Simulation summary

Calculations on the removal of one surface atom as SiH2(g) on Si(111) bearing one H per top Si atom, following adsorption of 3.5 H per nm² (1.15 nm² surface cell) with HSE06//r2SCAN+rVV10 (remark: not checked against measurements; a rebuilt layer, which a real surface needn't reach; an upper bound) yield a ΔE<sub>removal</sub> at the most favorable site found, with any ligands drawn from the surface of 4.25 eV.